Simulation summary

L11 NiCu in R-3m, (10-10) surface, 5.0 Å film by DFT-PBEsol → avg. NN distance r_NN 2.406 Å, extent of the slab's atomic coordinates along the surface normal 4.202 Å, minimum nearest-neighbour distance 2.357 Å
marcasite RuP₂, neutral Ru vacancy, 24-atom cell, Ru-rich by DFT-r2SCAN → E_form 4.78 eV